Relaxed structures from a DFT study of these cases:
- a 2-atom Mn cluster on 4H-SiC(0001), with one H on each top Si atom
- a single Mn adatom on 4H-SiC(0001), with one H on each top Si atom
- a 3-atom Mn cluster on 4H-SiC(0001), with one H on each top Si atom

They can include metastable forms and reference structures, such as a clean host or a free molecule. Learned potentials proposed many of the starting structures, and made any amorphous part.

A slab (C48H24MnSi48, net moment 3 μB), relaxed in r2SCAN+rVV10 with the first 36 atoms held:
121
Lattice="10.6518 0 0 -5.3259 9.2248 0 0 0 29.3" pbc="T T F"
H 0 0 2
H 5.326 0 2
H 2.663 1.537 2
H 7.989 1.537 2
H 0 3.075 2
H 5.326 3.075 2
H -2.663 4.612 2
H 2.663 4.612 2
H 0 6.15 2
H 5.326 6.15 2
H -2.663 7.687 2
H 2.663 7.687 2
C 0 0 3.098
C 5.326 0 3.098
C 2.663 1.537 3.098
C 7.989 1.537 3.098
C 0 3.075 3.098
C 5.326 3.075 3.098
C -2.663 4.612 3.098
C 2.663 4.612 3.098
C 0 6.15 3.098
C 5.326 6.15 3.098
C -2.663 7.687 3.098
C 2.663 7.687 3.098
Si 3.551 0 3.729
Si 8.876 0 3.729
Si 0.888 1.537 3.729
Si 6.214 1.537 3.729
Si -1.775 3.075 3.729
Si 3.551 3.075 3.729
Si 0.888 4.612 3.729
Si 6.214 4.612 3.729
Si -1.775 6.15 3.729
Si 3.551 6.15 3.729
Si -4.438 7.687 3.729
Si 0.888 7.687 3.729
C 3.551 0 5.615
C 8.876 0 5.619
C 0.884 1.537 5.614
C 6.214 1.537 5.615
C -1.776 3.075 5.619
C 3.551 3.075 5.615
C 0.888 4.611 5.619
C 6.216 4.616 5.614
C 3.552 6.149 5.619
C -1.774 6.15 5.619
C -4.438 7.688 5.619
C 0.89 7.684 5.614
Si 0 0 6.248
Si 2.659 1.538 6.238
Si 7.988 1.538 6.249
Si 0 3.074 6.248
Si 5.329 3.079 6.238
Si -2.663 4.613 6.248
Si 2.664 4.611 6.248
Si 0.001 6.149 6.248
Si 5.327 6.15 6.248
Si -2.662 7.689 6.248
Si 2.663 7.686 6.248
Si 0.003 9.22 6.238
C 0 0.001 8.133
C 2.658 1.538 8.115
C 7.986 1.538 8.136
C 0 3.074 8.133
C 5.329 3.08 8.115
C -2.663 4.614 8.133
C 2.665 4.61 8.136
C 0.001 6.149 8.133
C 5.327 6.15 8.133
C -2.661 7.69 8.136
C 2.663 7.686 8.134
C 0.003 9.22 8.115
Si 4.439 1.538 8.723
Si 1.776 0.004 8.767
Si 9.762 1.538 8.769
Si 1.776 3.071 8.768
Si 7.098 3.077 8.767
Si -0.887 4.612 8.768
Si 4.442 4.61 8.767
Si 1.777 6.148 8.769
Si -3.549 6.152 8.769
Si -0.884 7.69 8.767
Si 4.439 7.688 8.768
Si 1.772 9.223 8.767
C 4.441 1.538 10.561
C 1.775 0.008 10.668
C 9.757 1.537 10.662
C 1.776 3.067 10.669
C 7.095 3.079 10.669
C -0.887 4.612 10.663
C 4.445 4.609 10.668
C 1.78 6.143 10.662
C -3.546 6.157 10.662
C -0.881 7.69 10.668
C 4.439 7.687 10.663
C 1.769 9.22 10.669
Si 5.309 0.026 11.246
Si 5.31 3.048 11.245
Si -0.003 0.003 11.279
Si 2.697 1.537 11.25
Si 7.978 1.537 11.286
Si -0.003 3.071 11.279
Si -2.664 4.617 11.279
Si 2.669 4.602 11.286
Si 0.005 6.148 11.278
Si 5.331 6.151 11.278
Si -2.657 7.697 11.286
Si 2.662 7.682 11.279
H 10.645 0.005 12.77
H 7.991 1.537 12.777
H -0.007 3.07 12.77
H -2.663 4.622 12.77
H 2.663 4.615 12.777
H 0.008 6.146 12.77
H 5.334 6.153 12.77
H -2.663 7.685 12.777
H 2.663 7.678 12.77
H 5.308 0.036 12.877
H 2.697 1.537 12.889
Mn 4.428 1.535 12.89
H 5.305 3.039 12.875

A slab (C48H24MnSi48, net moment 3 μB), relaxed in PBEsol with the first 36 atoms held:
121
Lattice="10.6518 0 0 -5.3259 9.2248 0 0 0 29.3" pbc="T T F"
H 0 0 2
H 5.326 0 2
H 2.663 1.537 2
H 7.989 1.537 2
H 0 3.075 2
H 5.326 3.075 2
H -2.663 4.612 2
H 2.663 4.612 2
H 0 6.15 2
H 5.326 6.15 2
H -2.663 7.687 2
H 2.663 7.687 2
C 0 0 3.098
C 5.326 0 3.098
C 2.663 1.537 3.098
C 7.989 1.537 3.098
C 0 3.075 3.098
C 5.326 3.075 3.098
C -2.663 4.612 3.098
C 2.663 4.612 3.098
C 0 6.15 3.098
C 5.326 6.15 3.098
C -2.663 7.687 3.098
C 2.663 7.687 3.098
Si 3.551 0 3.729
Si 8.876 0 3.729
Si 0.888 1.537 3.729
Si 6.214 1.537 3.729
Si -1.775 3.075 3.729
Si 3.551 3.075 3.729
Si 0.888 4.612 3.729
Si 6.214 4.612 3.729
Si -1.775 6.15 3.729
Si 3.551 6.15 3.729
Si -4.438 7.687 3.729
Si 0.888 7.687 3.729
C 3.551 -0.001 5.615
C 8.876 0 5.62
C 0.884 1.537 5.615
C 6.215 1.537 5.615
C -1.776 3.075 5.62
C 3.551 3.075 5.615
C 0.888 4.611 5.62
C 6.216 4.616 5.615
C 3.551 6.149 5.62
C -1.775 6.15 5.62
C -4.438 7.688 5.62
C 0.89 7.684 5.615
Si -0.001 0 6.249
Si 2.659 1.537 6.239
Si 0 3.074 6.25
Si 5.329 3.079 6.239
Si -2.663 4.613 6.249
Si 0.001 6.149 6.249
Si 5.327 6.15 6.249
Si 2.663 7.686 6.25
Si 0.003 9.22 6.239
Si 7.987 1.537 6.25
Si 2.664 4.611 6.25
Si -2.662 7.689 6.25
C 0 0.001 8.136
C 2.657 1.537 8.117
C 7.987 1.537 8.14
C 0 3.074 8.136
C 5.329 3.08 8.117
C -2.663 4.613 8.136
C 2.664 4.61 8.139
C 0.001 6.149 8.136
C 5.327 6.15 8.136
C -2.662 7.689 8.139
C 2.663 7.686 8.136
C 0.003 9.219 8.117
Si 4.439 1.537 8.725
Si 1.776 0.004 8.771
Si 9.762 1.537 8.773
Si 1.776 3.07 8.771
Si 7.098 3.076 8.771
Si -0.887 4.612 8.771
Si 4.442 4.61 8.77
Si 1.777 6.148 8.773
Si -3.549 6.152 8.773
Si -0.884 7.689 8.77
Si 4.439 7.687 8.771
Si 1.772 9.223 8.771
C 4.439 1.537 10.566
C 1.774 0.007 10.673
C 9.755 1.537 10.667
C 1.774 3.067 10.673
C 7.096 3.08 10.673
C -0.887 4.612 10.666
C 4.445 4.611 10.673
C 1.78 6.141 10.667
C -3.546 6.158 10.667
C -0.88 7.689 10.673
C 4.439 7.687 10.666
C 1.77 9.219 10.674
Si 5.311 0.025 11.245
Si 2.693 1.537 11.247
Si 5.311 3.05 11.244
Si 10.647 0.004 11.284
Si 7.976 1.537 11.294
Si -0.005 3.071 11.284
Si -2.663 4.619 11.284
Si 2.67 4.6 11.294
Si 0.006 6.147 11.284
Si 5.332 6.153 11.284
Si -2.656 7.699 11.294
Si 2.663 7.681 11.285
H 10.641 0.004 12.789
H 7.986 1.537 12.797
H -0.011 3.071 12.789
H -2.66 4.624 12.789
H 2.665 4.61 12.797
H 0.009 6.143 12.788
H 5.335 6.157 12.788
H -2.661 7.689 12.797
H 2.666 7.676 12.789
H 5.295 0.054 12.899
H 2.723 1.537 12.905
Mn 4.434 1.536 12.852
H 5.294 3.021 12.898

A slab (C48H24MnSi48, net moment 3 μB), relaxed in rev-vdW-DF2 with the first 36 atoms held:
121
Lattice="10.6518 0 0 -5.3259 9.2248 0 0 0 29.3" pbc="T T F"
H 0 0 2
H 5.326 0 2
H 2.663 1.537 2
H 7.989 1.537 2
H 0 3.075 2
H 5.326 3.075 2
H -2.663 4.612 2
H 2.663 4.612 2
H 0 6.15 2
H 5.326 6.15 2
H -2.663 7.687 2
H 2.663 7.687 2
C 0 0 3.098
C 5.326 0 3.098
C 2.663 1.537 3.098
C 7.989 1.537 3.098
C 0 3.075 3.098
C 5.326 3.075 3.098
C -2.663 4.612 3.098
C 2.663 4.612 3.098
C 0 6.15 3.098
C 5.326 6.15 3.098
C -2.663 7.687 3.098
C 2.663 7.687 3.098
Si 3.551 0 3.729
Si 8.876 0 3.729
Si 0.888 1.537 3.729
Si 6.214 1.537 3.729
Si -1.775 3.075 3.729
Si 3.551 3.075 3.729
Si 0.888 4.612 3.729
Si 6.214 4.612 3.729
Si -1.775 6.15 3.729
Si 3.551 6.15 3.729
Si -4.438 7.687 3.729
Si 0.888 7.687 3.729
C 3.551 -0.001 5.622
C 8.876 0 5.627
C 0.884 1.537 5.622
C 6.214 1.537 5.622
C -1.776 3.075 5.627
C 3.551 3.075 5.622
C 0.888 4.611 5.627
C 6.216 4.616 5.622
C 3.552 6.149 5.627
C -1.774 6.15 5.627
C -4.438 7.688 5.627
C 0.89 7.684 5.622
Si -0.001 0 6.262
Si 2.658 1.537 6.251
Si 7.988 1.537 6.262
Si 0 3.074 6.262
Si 5.329 3.079 6.251
Si -2.663 4.613 6.262
Si 2.664 4.611 6.262
Si 0.001 6.149 6.262
Si 5.327 6.15 6.262
Si -2.662 7.688 6.262
Si 2.663 7.686 6.262
Si 0.003 9.22 6.251
C 2.657 1.537 8.135
C 5.33 3.081 8.135
C 0.004 9.219 8.135
C -0.001 0 8.154
C 7.987 1.537 8.157
C 0 3.074 8.154
C -2.663 4.613 8.154
C 2.664 4.61 8.156
C 0.001 6.149 8.154
C 5.327 6.15 8.154
C -2.662 7.689 8.156
C 2.663 7.686 8.154
Si 4.439 1.537 8.745
Si 1.776 0.004 8.793
Si 9.762 1.537 8.796
Si 1.776 3.071 8.793
Si 7.098 3.076 8.793
Si -0.887 4.612 8.795
Si 4.441 4.61 8.792
Si 1.777 6.148 8.796
Si -3.549 6.152 8.796
Si -0.885 7.689 8.793
Si 4.439 7.687 8.795
Si 1.772 9.223 8.793
C 4.441 1.538 10.592
C 1.775 0.006 10.702
C 9.758 1.537 10.695
C 1.775 3.069 10.702
C 7.097 3.078 10.702
C -0.887 4.612 10.697
C 4.444 4.611 10.701
C 1.779 6.144 10.695
C -3.547 6.156 10.695
C -0.882 7.689 10.701
C 4.439 7.687 10.697
C 1.771 9.221 10.702
Si -0.003 0.004 11.321
Si 5.311 0.025 11.281
Si 2.695 1.537 11.285
Si 7.979 1.537 11.328
Si 5.311 3.05 11.281
Si -0.003 3.071 11.321
Si -2.664 4.617 11.321
Si 2.668 4.603 11.328
Si 0.005 6.149 11.32
Si 5.331 6.151 11.32
Si -2.658 7.696 11.328
Si 2.662 7.682 11.321
H 10.645 0.005 12.822
H 7.992 1.538 12.828
H -0.007 3.07 12.822
H -2.663 4.621 12.822
H 2.663 4.615 12.828
H 0.008 6.147 12.822
H 5.334 6.153 12.822
H -2.663 7.685 12.828
H 2.663 7.678 12.822
H 5.307 0.034 12.925
H 2.697 1.537 12.935
Mn 4.429 1.536 12.931
H 5.306 3.04 12.923

A slab (C48H24MnSi48, net moment 5 μB), relaxed in r2SCAN+rVV10 with the first 36 atoms held:
121
Lattice="10.6518 0 0 -5.3259 9.2248 0 0 0 29.3" pbc="T T F"
H 0 0 2
H 5.326 0 2
H 2.663 1.537 2
H 7.989 1.537 2
H 0 3.075 2
H 5.326 3.075 2
H -2.663 4.612 2
H 2.663 4.612 2
H 0 6.15 2
H 5.326 6.15 2
H -2.663 7.687 2
H 2.663 7.687 2
C 0 0 3.098
C 5.326 0 3.098
C 2.663 1.537 3.098
C 7.989 1.537 3.098
C 0 3.075 3.098
C 5.326 3.075 3.098
C -2.663 4.612 3.098
C 2.663 4.612 3.098
C 0 6.15 3.098
C 5.326 6.15 3.098
C -2.663 7.687 3.098
C 2.663 7.687 3.098
Si 3.551 0 3.729
Si 8.876 0 3.729
Si 0.888 1.537 3.729
Si 6.214 1.537 3.729
Si -1.775 3.075 3.729
Si 3.551 3.075 3.729
Si 0.888 4.612 3.729
Si 6.214 4.612 3.729
Si -1.775 6.15 3.729
Si 3.551 6.15 3.729
Si -4.438 7.687 3.729
Si 0.888 7.687 3.729
C 3.551 0 5.618
C 8.877 0 5.618
C 0.888 1.538 5.618
C 6.214 1.536 5.615
C -1.776 3.075 5.618
C 3.55 3.075 5.615
C 0.885 4.612 5.615
C 6.214 4.612 5.615
C -1.776 6.15 5.618
C 3.55 6.15 5.616
C -4.437 7.69 5.615
C 0.888 7.687 5.618
Si 0 0.001 6.246
Si 5.327 0.001 6.248
Si 2.664 1.538 6.247
Si 7.988 1.537 6.248
Si -0.001 3.075 6.246
Si 5.327 3.072 6.241
Si 2.66 4.612 6.239
Si 7.988 4.612 6.247
Si -0.001 6.15 6.246
Si 5.328 6.152 6.239
Si -2.662 7.688 6.246
Si 2.663 7.687 6.246
C 0 0.001 8.132
C 5.327 0.001 8.131
C 2.664 1.539 8.131
C 7.988 1.537 8.131
C -0.002 3.075 8.132
C 5.327 3.072 8.118
C 2.658 4.612 8.119
C 7.987 4.612 8.131
C -0.001 6.15 8.132
C 5.329 6.154 8.119
C -2.662 7.689 8.132
C 2.663 7.687 8.133
Si 4.44 4.61 8.733
Si 1.776 0.002 8.766
Si 7.1 0.001 8.768
Si 4.443 1.543 8.772
Si 9.762 1.538 8.767
Si 1.775 3.074 8.76
Si 7.094 3.074 8.772
Si -0.89 4.612 8.766
Si 1.775 6.149 8.762
Si -3.55 6.15 8.76
Si -0.887 7.69 8.767
Si 4.44 7.687 8.762
C 4.436 4.617 10.595
C 1.776 0.002 10.661
C 7.101 0 10.662
C -0.887 1.538 10.661
C 4.442 1.541 10.658
C 1.779 3.076 10.661
C 7.096 3.073 10.658
C -0.889 4.613 10.66
C 1.774 6.149 10.664
C 7.099 6.147 10.661
C -0.888 7.687 10.661
C 4.44 7.688 10.664
Si 2.685 4.612 11.221
Si 5.315 6.13 11.221
Si 0.003 0.004 11.278
Si 5.322 0.007 11.277
Si 2.676 1.537 11.272
Si 7.984 1.544 11.277
Si 0 3.076 11.276
Si 7.983 4.601 11.272
Si -0.004 6.149 11.278
Si -2.664 7.688 11.276
Si 2.661 7.691 11.277
Si 5.318 3.089 11.376
H 2.79 4.594 12.745
H 5.278 6.031 12.745
H 5.322 0.004 12.768
H 2.671 1.548 12.767
H 7.986 1.543 12.768
H 0.006 3.078 12.766
H 7.976 4.61 12.766
H 0 6.147 12.769
H -2.669 7.684 12.766
H 2.666 7.682 12.768
H -5.323 9.224 12.769
Mn 4.793 4.003 13.717
H 4.634 4.276 15.342

A slab (C48H24MnSi48, net moment 5 μB), relaxed in PBEsol with the first 36 atoms held:
121
Lattice="10.6518 0 0 -5.3259 9.2248 0 0 0 29.3" pbc="T T F"
H 0 0 2
H 5.326 0 2
H 2.663 1.537 2
H 7.989 1.537 2
H 0 3.075 2
H 5.326 3.075 2
H -2.663 4.612 2
H 2.663 4.612 2
H 0 6.15 2
H 5.326 6.15 2
H -2.663 7.687 2
H 2.663 7.687 2
C 0 0 3.098
C 5.326 0 3.098
C 2.663 1.537 3.098
C 7.989 1.537 3.098
C 0 3.075 3.098
C 5.326 3.075 3.098
C -2.663 4.612 3.098
C 2.663 4.612 3.098
C 0 6.15 3.098
C 5.326 6.15 3.098
C -2.663 7.687 3.098
C 2.663 7.687 3.098
Si 3.551 0 3.729
Si 8.876 0 3.729
Si 0.888 1.537 3.729
Si 6.214 1.537 3.729
Si -1.775 3.075 3.729
Si 3.551 3.075 3.729
Si 0.888 4.612 3.729
Si 6.214 4.612 3.729
Si -1.775 6.15 3.729
Si 3.551 6.15 3.729
Si -4.438 7.687 3.729
Si 0.888 7.687 3.729
C 3.552 0 5.619
C 8.877 -0.001 5.619
C 0.888 1.538 5.619
C 6.215 1.535 5.615
C -1.776 3.074 5.619
C 3.551 3.075 5.615
C 0.885 4.612 5.615
C 6.214 4.612 5.615
C -1.776 6.149 5.619
C 3.551 6.15 5.617
C -4.436 7.69 5.615
C 0.888 7.686 5.619
Si 0.001 0 6.249
Si 5.327 0 6.25
Si 2.664 1.538 6.249
Si 7.988 1.537 6.25
Si -0.001 3.074 6.249
Si 5.328 3.071 6.241
Si 2.659 4.611 6.24
Si 7.988 4.612 6.249
Si 0 6.15 6.249
Si 5.329 6.153 6.24
Si -2.662 7.688 6.249
Si 2.663 7.687 6.249
C 0.001 0.001 8.137
C 5.328 0 8.134
C 2.665 1.538 8.135
C 7.988 1.537 8.134
C -0.001 3.075 8.137
C 5.328 3.071 8.118
C 2.656 4.611 8.121
C 7.987 4.611 8.135
C 0 6.149 8.137
C 5.331 6.155 8.121
C -2.662 7.688 8.137
C 2.664 7.686 8.137
Si 4.441 4.609 8.726
Si 1.778 0.002 8.772
Si 7.101 0.001 8.772
Si 4.444 1.542 8.777
Si 9.762 1.537 8.772
Si 1.776 3.073 8.765
Si 7.094 3.073 8.777
Si -0.89 4.612 8.772
Si -3.549 6.149 8.765
Si 1.775 6.148 8.766
Si -0.886 7.69 8.772
Si 4.44 7.687 8.766
C 4.437 4.614 10.588
C 1.777 0.002 10.667
C 7.101 0 10.666
C -0.887 1.537 10.666
C 4.444 1.544 10.665
C 1.779 3.075 10.669
C 7.093 3.072 10.665
C -0.89 4.612 10.667
C 1.775 6.148 10.672
C 7.1 6.146 10.669
C -0.887 7.687 10.666
C 4.44 7.687 10.672
Si 2.69 4.611 11.216
Si 5.314 6.126 11.216
Si 0.004 0.004 11.286
Si 5.323 0.008 11.284
Si 2.679 1.537 11.283
Si 7.984 1.544 11.284
Si -0.001 3.076 11.284
Si 7.982 4.598 11.283
Si -0.006 6.149 11.286
Si -2.663 7.689 11.283
Si 2.661 7.692 11.284
Si 5.317 3.09 11.381
H 0.003 0.001 12.789
H 5.326 0.004 12.788
H 7.986 1.539 12.788
H 2.676 1.55 12.789
H 0.003 3.076 12.787
H 2.814 4.596 12.766
H 7.972 4.607 12.789
H 5.265 6.01 12.766
H -0.003 6.148 12.789
H -2.665 7.686 12.787
H 2.665 7.685 12.787
Mn 4.708 4.146 13.588
H 4.685 4.184 15.221

A slab (C48H24MnSi48, net moment 5 μB), relaxed in rev-vdW-DF2 with the first 36 atoms held:
121
Lattice="10.6518 0 0 -5.3259 9.2248 0 0 0 29.3" pbc="T T F"
H 0 0 2
H 5.326 0 2
H 2.663 1.537 2
H 7.989 1.537 2
H 0 3.075 2
H 5.326 3.075 2
H -2.663 4.612 2
H 2.663 4.612 2
H 0 6.15 2
H 5.326 6.15 2
H -2.663 7.687 2
H 2.663 7.687 2
C 0 0 3.098
C 5.326 0 3.098
C 2.663 1.537 3.098
C 7.989 1.537 3.098
C 0 3.075 3.098
C 5.326 3.075 3.098
C -2.663 4.612 3.098
C 2.663 4.612 3.098
C 0 6.15 3.098
C 5.326 6.15 3.098
C -2.663 7.687 3.098
C 2.663 7.687 3.098
Si 3.551 0 3.729
Si 8.876 0 3.729
Si 0.888 1.537 3.729
Si 6.214 1.537 3.729
Si -1.775 3.075 3.729
Si 3.551 3.075 3.729
Si 0.888 4.612 3.729
Si 6.214 4.612 3.729
Si -1.775 6.15 3.729
Si 3.551 6.15 3.729
Si -4.438 7.687 3.729
Si 0.888 7.687 3.729
C 3.552 0 5.626
C 8.877 -0.001 5.626
C 0.888 1.538 5.626
C 6.215 1.535 5.622
C -1.776 3.074 5.626
C 3.551 3.074 5.623
C 0.885 4.612 5.622
C 6.214 4.612 5.623
C 3.551 6.15 5.624
C -1.775 6.15 5.626
C -4.436 7.69 5.622
C 0.888 7.687 5.626
Si 0 0 6.261
Si 5.327 0 6.262
Si 2.664 1.538 6.261
Si 7.988 1.537 6.262
Si -0.001 3.075 6.261
Si 5.328 3.072 6.255
Si -2.663 4.612 6.261
Si 2.66 4.611 6.253
Si 0 6.15 6.261
Si 5.329 6.152 6.253
Si -2.662 7.688 6.261
Si 2.663 7.687 6.261
C 5.328 3.071 8.139
C 2.658 4.611 8.139
C 5.33 6.154 8.139
C 0 0 8.153
C 5.327 0.001 8.153
C 2.665 1.538 8.153
C 7.988 1.537 8.153
C -0.001 3.074 8.154
C 7.988 4.611 8.153
C 0 6.15 8.153
C -2.662 7.688 8.154
C 2.664 7.686 8.155
Si 1.777 0.002 8.793
Si 7.101 0.001 8.794
Si 4.443 1.542 8.8
Si 9.762 1.538 8.794
Si 1.776 3.074 8.786
Si 7.095 3.073 8.8
Si -0.89 4.612 8.793
Si 4.44 4.609 8.756
Si -3.549 6.149 8.787
Si 1.776 6.148 8.788
Si -0.886 7.69 8.794
Si 4.44 7.686 8.788
C 4.437 4.615 10.625
C 1.776 0.001 10.694
C 7.102 0 10.696
C -0.887 1.537 10.695
C 4.444 1.542 10.695
C 1.779 3.075 10.695
C 7.095 3.073 10.694
C -0.889 4.612 10.694
C 1.774 6.149 10.698
C 7.1 6.147 10.695
C -0.888 7.687 10.695
C 4.44 7.688 10.698
Si 0.004 0.003 11.32
Si 5.323 0.007 11.319
Si 2.676 1.536 11.314
Si 7.985 1.543 11.319
Si 0 3.076 11.317
Si 2.686 4.612 11.258
Si 7.984 4.601 11.314
Si -0.004 6.149 11.319
Si 5.315 6.13 11.258
Si -2.663 7.688 11.318
Si 2.661 7.69 11.318
Si 5.318 3.09 11.419
H 5.326 0.001 12.82
H 2.669 1.546 12.818
H 7.988 1.538 12.82
H 0.006 3.078 12.818
H 2.8 4.593 12.795
H 7.979 4.612 12.818
H 5.274 6.022 12.795
H 0.001 6.146 12.82
H -2.669 7.684 12.818
H 2.667 7.681 12.819
H -5.323 9.222 12.82
Mn 4.78 4.024 13.733
H 4.776 4.028 15.378

A slab (C48H24Mn2Si48, net moment 6 μB), relaxed in r2SCAN+rVV10 with the first 36 atoms held:
122
Lattice="10.6518 0 0 -5.3259 9.2248 0 0 0 29.3" pbc="T T F"
H 0 0 2
H 5.326 0 2
H 2.663 1.537 2
H 7.989 1.537 2
H 0 3.075 2
H 5.326 3.075 2
H -2.663 4.612 2
H 2.663 4.612 2
H 0 6.15 2
H 5.326 6.15 2
H -2.663 7.687 2
H 2.663 7.687 2
C 0 0 3.098
C 5.326 0 3.098
C 2.663 1.537 3.098
C 7.989 1.537 3.098
C 0 3.075 3.098
C 5.326 3.075 3.098
C -2.663 4.612 3.098
C 2.663 4.612 3.098
C 0 6.15 3.098
C 5.326 6.15 3.098
C -2.663 7.687 3.098
C 2.663 7.687 3.098
Si 3.551 0 3.729
Si 8.876 0 3.729
Si 0.888 1.537 3.729
Si 6.214 1.537 3.729
Si -1.775 3.075 3.729
Si 3.551 3.075 3.729
Si 0.888 4.612 3.729
Si 6.214 4.612 3.729
Si -1.775 6.15 3.729
Si 3.551 6.15 3.729
Si -4.438 7.687 3.729
Si 0.888 7.687 3.729
C 3.55 -0.001 5.616
C 8.875 0 5.615
C 0.888 1.538 5.615
C 6.213 1.537 5.618
C 3.552 3.077 5.615
C 8.876 3.073 5.618
C 0.888 4.611 5.617
C 6.214 4.612 5.617
C -1.774 6.147 5.615
C 3.551 6.15 5.617
C -4.438 7.687 5.615
C 0.886 7.687 5.617
Si 5.324 -0.001 6.246
Si 10.65 0 6.24
Si 2.664 1.539 6.241
Si 7.988 1.535 6.246
Si 0 3.072 6.246
Si 5.326 3.074 6.245
Si -2.663 4.61 6.245
Si 2.663 4.612 6.245
Si 0 6.147 6.244
Si 5.327 6.149 6.243
Si -2.662 7.683 6.24
Si 2.66 7.688 6.243
C 0 0 8.117
C 5.322 -0.001 8.133
C 2.664 1.539 8.12
C 7.987 1.535 8.13
C 0 3.071 8.131
C 5.326 3.075 8.13
C 2.663 4.612 8.129
C 7.989 4.61 8.129
C 0 6.146 8.127
C 5.327 6.15 8.128
C -2.662 7.683 8.119
C 2.659 7.688 8.125
Si -3.551 9.223 8.749
Si 7.097 -0.001 8.764
Si 4.434 1.538 8.763
Si 9.764 1.531 8.769
Si 1.774 3.072 8.761
Si 7.101 3.072 8.762
Si -0.887 4.608 8.762
Si 4.438 4.613 8.758
Si -3.549 6.149 8.759
Si 1.774 6.149 8.759
Si -0.889 7.682 8.761
Si 4.438 7.693 8.75
C 1.774 0.006 10.586
C 4.43 7.694 10.634
C 4.438 1.545 10.665
C 9.756 1.533 10.661
C 1.775 3.078 10.66
C 7.1 3.075 10.657
C -0.887 4.607 10.653
C 4.44 4.617 10.655
C 1.775 6.149 10.658
C -3.549 6.15 10.665
C -0.886 7.676 10.656
C 1.765 9.224 10.661
Si 2.655 1.533 11.239
Si 5.32 6.169 11.239
Si -2.665 7.702 11.243
Si 2.667 7.69 11.248
Si 0.016 0.003 11.32
Si 7.988 1.536 11.271
Si -0.003 3.063 11.283
Si 5.329 3.082 11.272
Si -2.659 4.609 11.27
Si 2.664 4.614 11.269
Si -0.001 6.142 11.27
Si -0.016 9.221 11.285
Mn -3.469 9.188 12.742
H 7.98 1.533 12.764
H -0.011 3.094 12.77
H 5.328 3.094 12.763
H -2.659 4.61 12.762
H 2.674 4.618 12.761
H 0.001 6.14 12.761
H 5.258 6.181 12.764
H 2.723 7.69 12.756
H 0.003 9.218 12.773
H 2.522 1.537 12.871
H -2.82 7.665 12.909
Mn 5.409 8.211 13.749
H 1.532 0.013 14.359

A slab (C48H24Mn2Si48, net moment 6 μB), relaxed in r2SCAN+rVV10 with the first 36 atoms held:
122
Lattice="10.6518 0 0 -5.3259 9.2248 0 0 0 29.3" pbc="T T F"
H 0 0 2
H 5.326 0 2
H 2.663 1.537 2
H 7.989 1.537 2
H 0 3.075 2
H 5.326 3.075 2
H -2.663 4.612 2
H 2.663 4.612 2
H 0 6.15 2
H 5.326 6.15 2
H -2.663 7.687 2
H 2.663 7.687 2
C 0 0 3.098
C 5.326 0 3.098
C 2.663 1.537 3.098
C 7.989 1.537 3.098
C 0 3.075 3.098
C 5.326 3.075 3.098
C -2.663 4.612 3.098
C 2.663 4.612 3.098
C 0 6.15 3.098
C 5.326 6.15 3.098
C -2.663 7.687 3.098
C 2.663 7.687 3.098
Si 3.551 0 3.729
Si 8.876 0 3.729
Si 0.888 1.537 3.729
Si 6.214 1.537 3.729
Si -1.775 3.075 3.729
Si 3.551 3.075 3.729
Si 0.888 4.612 3.729
Si 6.214 4.612 3.729
Si -1.775 6.15 3.729
Si 3.551 6.15 3.729
Si -4.438 7.687 3.729
Si 0.888 7.687 3.729
C 3.551 -0.001 5.617
C 0.888 1.538 5.617
C 6.215 1.535 5.615
C 3.551 3.075 5.615
C 8.875 3.075 5.617
C 0.886 4.612 5.615
C 6.214 4.612 5.616
C -1.776 6.149 5.618
C 3.551 6.15 5.615
C -4.437 7.689 5.615
C 0.888 7.686 5.618
C 3.551 9.224 5.617
Si 0 0 6.244
Si 2.664 1.537 6.243
Si 7.989 1.535 6.244
Si -0.002 3.075 6.243
Si 5.327 3.071 6.24
Si 2.662 4.612 6.24
Si 7.987 4.612 6.246
Si -0.001 6.148 6.246
Si 5.327 6.151 6.241
Si -2.663 7.687 6.244
Si 2.663 7.685 6.246
Si 0 9.223 6.245
C 0 0 8.129
C 2.664 1.538 8.128
C 7.989 1.534 8.127
C -0.004 3.076 8.125
C 5.327 3.071 8.119
C 2.663 4.613 8.118
C 7.985 4.611 8.134
C -0.002 6.147 8.13
C 5.326 6.151 8.12
C -2.663 7.687 8.129
C 2.662 7.684 8.131
C 0 9.223 8.129
Si 4.438 4.611 8.749
Si 1.775 0 8.758
Si 4.439 1.536 8.759
Si 9.763 1.537 8.759
Si 1.775 3.081 8.752
Si 7.099 3.07 8.761
Si -0.891 4.611 8.764
Si 1.775 6.143 8.769
Si 7.098 6.15 8.762
Si -0.887 7.685 8.762
Si 4.437 7.685 8.761
Si 1.775 9.22 8.762
C 1.767 3.082 10.636
C 4.437 4.617 10.587
C 1.777 0.004 10.654
C 4.44 1.538 10.664
C 9.764 1.537 10.658
C 7.102 3.064 10.657
C -0.897 4.611 10.661
C 1.767 6.145 10.661
C -3.551 6.158 10.664
C -0.889 7.688 10.657
C 4.438 7.691 10.659
C 1.776 9.219 10.653
Si 2.657 1.556 11.243
Si 0.004 3.078 11.25
Si 5.324 3.088 11.243
Si 5.318 6.146 11.236
Si 0.002 0.002 11.269
Si 7.988 1.53 11.27
Si 2.679 4.615 11.321
Si 7.973 4.609 11.284
Si -0.001 6.148 11.271
Si -2.66 7.695 11.271
Si 2.66 7.676 11.282
Si 0.004 9.221 11.27
Mn 4.525 4.58 12.742
H 0.011 0.005 12.761
H 7.989 1.527 12.761
H 2.599 1.562 12.763
H 0.056 3.078 12.757
H 7.99 4.606 12.773
H -0.008 6.146 12.764
H -2.662 7.705 12.763
H 2.652 7.708 12.77
H 0.004 9.222 12.762
H 5.163 3.051 12.908
H 5.189 6.15 12.869
Mn 2.74 3.656 13.772
H 4.219 4.649 14.362
